gaseous GeH3(CF3), name: (trifluoromethyl)germane / ωB97M-V//ωB97X-D3(BJ) (remark: the ion is at best metastable) / weight of the relaxed anion's excess-electron orbital outside the span of the occupied free-atom shells 7 % / rms radius of the added electron's orbital at the anion equilibrium geometry 2.1 Å
gaseous SnMe3(GeH3), name: (germyl)trimethyltin / ωB97M-V//ωB97X-D3(BJ) (remark: the ion is at best metastable) / weight of the relaxed anion's excess-electron orbital outside the span of the occupied free-atom shells 5 % / rms radius of the added electron's orbital at the anion equilibrium geometry 2.7 Å
gaseous SnMe3(NHMe), name: trimethyl(methylamido)tin / ωB97M-V//ωB97X-D3(BJ) (remark: the ion is at best metastable) / weight of the relaxed anion's excess-electron orbital outside the span of the occupied free-atom shells 9 % / rms radius of the added electron's orbital at the anion equilibrium geometry 2.4 Å